DFT results

At the MACE-MPA-0+D3(BJ) (machine-learned potential) level, Cs4KCuO2S (P4/mmm) shows a bulk elastic modulus of 24 GPa.
According to MACE-MPA-0 (machine-learned potential), Mg1 O1 Y3 (Pm-3m, cubic) has a bulk elastic modulus of 73 GPa.